Calculated properties

Task: estimate the r²SCAN with semicore states result for an O atom (bonded to 1 In and 2 Ga at 1.85 to 2.08 Å) in amorphous InGaZnO4 (cooled at 270 K/ps) (defect-free, quenched sample 8) (remark: such values missed their lab check; a learned potential made the glass).
Answer: quadrupole coupling C_Q of ¹⁷O 5.52 MHz